Formula & Case & Theory & Remark & Result \\
\hline
CH2C(CH2)NC(CH2)N(ads) → CH2C(CH2)N(ads) + CH2CN(ads) on NiSi(010) (Ni–Si termination, axis order b < a < c) & - & harmonic transition-state theory on r2SCAN+rVV10//rev-vdW-DF2 & the same calculation in rev-vdW-DF2 missed its lab check on barriers; the surface itself rearranges; the barrier may be too low, as DFT didn't follow the whole path & log10 of the forward rate constant in s⁻¹ at 200 °C 8.5; log10 of the forward rate constant in s⁻¹ at 300 °C 9.5; log10 of the forward rate constant in s⁻¹ at 400 °C 10.2 \\
the reaction MoH2Cp2* + O* → MoH2(cyclo[CCHCHCHCH])(Cp)* + OH* on Mo(321) precovered with 10.8 O per nm² & 1.67 nm² cell & harmonic transition-state theory on rev-vdW-DF2 & this method missed its lab check on clean surfaces' barriers; an adsorbate's ring lies on the surface, and has nearly left its metal; an adsorbed state may be short-lived; it may split as it lands; the barrier may be far too high, as the path may not begin at the reactant's lowest pose; may be too fast, as any rise to the separated fragments isn't counted & common logarithm of the rate constant of the forward reaction in s⁻¹ per site, at 200 °C and unit coverages -7.6; common logarithm of the rate constant of the forward reaction in s⁻¹ per site, at 300 °C and unit coverages -3.9; common logarithm of the rate constant of the forward reaction in s⁻¹ per site, at 400 °C and unit coverages -1.4 \\
reaction Ru(C2H5)Cp(CO)2* + O* → Ru(CH3CH)Cp(CO)2* + OH* on Ru(0001) precovered with 7.5 O per nm² & surface cell area 1.59 nm² & harmonic transition-state theory on r2SCAN+rVV10//rev-vdW-DF2 & the same calculation in rev-vdW-DF2 missed its lab check on clean surfaces' barriers; an adsorbed state may be short-lived; may be too fast, as any rise to the separated fragments isn't counted & common logarithm of the rate constant of the forward reaction in s⁻¹ per site, at 200 °C and unit coverages -1.9; common logarithm of the rate constant of the forward reaction in s⁻¹ per site, at 300 °C and unit coverages 0.6; common logarithm of the rate constant of the forward reaction in s⁻¹ per site, at 400 °C and unit coverages 2.3 \\
reaction Al(Me-amd)I* → AlI* + Me-amd* on Al-terminated Ni2Al3(10-11) & Me-amd: N,N'-dimethylacetamidinate & harmonic transition-state theory on r2SCAN+rVV10//rev-vdW-DF2 & the same calculation in rev-vdW-DF2 missed its lab check on barriers & log10 of the forward rate constant in s⁻¹ at 200 °C 4.7; log10 of the forward rate constant in s⁻¹ at 300 °C 6.3; log10 of the forward rate constant in s⁻¹ at 400 °C 7.5; log₁₀(k_−1/s⁻¹), reverse step, per site with θ = 1 for each reacting adsorbate, T = 300 °C 5.2 \\
reaction Ir(hfac)(CO)2* + O* → Ir(hfac)(CO)* + CO2* on Ir(211) & hfac: hexafluoroacetylacetonate & harmonic transition-state theory on optB88-vdW//rev-vdW-DF2 & the same calculation in rev-vdW-DF2 missed its lab check on barriers; only an estimate, as no saddle converged & common logarithm of the rate constant of the forward reaction in s⁻¹ per site, at 200 °C and unit coverages -6.5; common logarithm of the rate constant of the forward reaction in s⁻¹ per site, at 300 °C and unit coverages -3.1; common logarithm of the rate constant of the forward reaction in s⁻¹ per site, at 400 °C and unit coverages -0.7; log₁₀(k_−1/s⁻¹), reverse step, per site with θ = 1 for each reacting adsorbate, T = 300 °C 2.1 \\
reaction Rh(cod)(Cp)* → Rh(cyclo[CCHCHCHCH])(cod)* + H* on Rh(211) precovered with 1.1 (Cp) per nm² & 1.78 nm² cell, cod: 1,5-cyclooctadiene & harmonic transition-state theory on optB88-vdW//rev-vdW-DF2 & the same calculation in rev-vdW-DF2 missed its lab check on clean surfaces' barriers; an adsorbate's ring lies on the surface, and has nearly left its metal; may be too fast, as any rise to the separated fragments isn't counted & log10 of the forward rate constant in s⁻¹ at 200 °C 7.9; log10 of the forward rate constant in s⁻¹ at 300 °C 8.9; log10 of the forward rate constant in s⁻¹ at 400 °C 9.6 \\
transfer of SiI3 from adsorbed cyclo[C(CH2CH3)(SiI3)CHCHCHCH] to the (Co,Si)-terminated (110) face of CoSi2 to leave an adsorbed EtCp ligand & - & harmonic transition-state theory on RPBE//rev-vdW-DF2 & the reactant is unbound in this method, so this means little & log10 of the forward rate constant in s⁻¹ at 200 °C -2.2; log10 of the forward rate constant in s⁻¹ at 300 °C 0.2; log10 of the forward rate constant in s⁻¹ at 400 °C 1.9 \\
the reaction HfCpCl* → HfCl* + (Cp)* on Hf/N-terminated HfN(100) & - & harmonic transition-state theory on RPBE//rev-vdW-DF2 & only an estimate, as no saddle converged & log10 of the forward rate constant in s⁻¹ at 200 °C -5.5; log10 of the forward rate constant in s⁻¹ at 300 °C -2.1; log10 of the forward rate constant in s⁻¹ at 400 °C 0.3; log₁₀(k_−1/s⁻¹), reverse step, per site with θ = 1 for each reacting adsorbate, T = 300 °C 9.1 \\
reaction AlH(acac)* → Al(acac)* + H* on Al/Cu-terminated η2-CuAl(001) (axes b < c < a) & acac: acetylacetonate & harmonic transition-state theory on optB88-vdW//rev-vdW-DF2 & the same calculation in rev-vdW-DF2 missed its lab check on barriers & log10 of the forward rate constant in s⁻¹ at 200 °C 0.7; log10 of the forward rate constant in s⁻¹ at 300 °C 2.9; log10 of the forward rate constant in s⁻¹ at 400 °C 4.5; log₁₀(k_−1/s⁻¹), reverse step, per site with θ = 1 for each reacting adsorbate, T = 300 °C 7.3 \\
the reaction RuCp2* → Ru(cyclo[CCHCHCHCH])(Cp)* + H* on Al-terminated RuAl(100) precovered with 3.1 CH3CH(CH2)CH3 per nm² & 1.61 nm² cell & harmonic transition-state theory on optB88-vdW//rev-vdW-DF2 & the same calculation in rev-vdW-DF2 missed its lab check on clean surfaces' barriers; the saddle has no imaginary mode on a rigid slab; may be too fast, as any rise to the separated fragments isn't counted & log10 of the forward rate constant in s⁻¹ at 200 °C 0.2; log10 of the forward rate constant in s⁻¹ at 300 °C 2.3; log10 of the forward rate constant in s⁻¹ at 400 °C 3.7; log₁₀ of the reaction probability per gas-surface collision at 300 °C, without blocking by the layer -7.3 \\
the reaction Cu(hfac)(vtms)* + H* → Cu(vtms)* + Hhfac* on Al-terminated θ-CuAl2(001) precovered with 13.7 H per nm² & 1.83 nm² cell, Hhfac: hexafluoroacetylacetone (enol), hfac: hexafluoroacetylacetonate, vtms: vinyltrimethylsilane, SiC5H12 & harmonic transition-state theory on optB88-vdW//rev-vdW-DF2 & the same calculation in rev-vdW-DF2 missed its lab check on clean surfaces' barriers; the surface itself rearranges; the layer rearranges into a higher form than its reference, and a lower one may exist; it may split as it lands; may include a further rebuilding of the surface; may be too fast, as any rise to the separated fragments isn't counted & common logarithm of the rate constant of the forward reaction in s⁻¹ per site, at 200 °C and unit coverages -7.7; common logarithm of the rate constant of the forward reaction in s⁻¹ per site, at 300 °C and unit coverages -3.9; common logarithm of the rate constant of the forward reaction in s⁻¹ per site, at 400 °C and unit coverages -1.3 \\
reaction Al(CH3)3Cl* + NiCl* → Al(CH3)2Cl* + Ni(CH3)Cl* on the Al-terminated NiAl(100) surface & - & harmonic transition-state theory on r2SCAN+rVV10//rev-vdW-DF2 & the same calculation in rev-vdW-DF2 missed its lab check on barriers; a bond is so stretched that an adsorbate may be little more than its pieces; the saddle has no imaginary mode on a rigid slab; close to its periodic image, so may depend on the cell's size & common logarithm of the rate constant of the forward reaction in s⁻¹ per site, at 200 °C and unit coverages 6.3; common logarithm of the rate constant of the forward reaction in s⁻¹ per site, at 300 °C and unit coverages 7.4; common logarithm of the rate constant of the forward reaction in s⁻¹ per site, at 400 °C and unit coverages 8.3 \\
the reaction SiClF* → SiCl* + F* on Mo/Si-terminated tetragonal MoSi2(110) & - & harmonic transition-state theory on RPBE//rev-vdW-DF2 & - & log10 of the forward rate constant in s⁻¹ at 200 °C 4.4; log10 of the forward rate constant in s⁻¹ at 300 °C 5.9; log10 of the forward rate constant in s⁻¹ at 400 °C 7.0; log₁₀(k_−1/s⁻¹), reverse step, per site with θ = 1 for each reacting adsorbate, T = 300 °C 7.0 \\
elementary step CH2N* → CH2* + N* on D0₂₃-type ZrAl3(110) with Al termination & - & harmonic transition-state theory on RPBE//rev-vdW-DF2 & - & log10 of the forward rate constant in s⁻¹ at 200 °C -0.7; log10 of the forward rate constant in s⁻¹ at 300 °C 1.8; log10 of the forward rate constant in s⁻¹ at 400 °C 3.5; log₁₀(k_−1/s⁻¹), reverse step, per site with θ = 1 for each reacting adsorbate, T = 300 °C -4.8 \\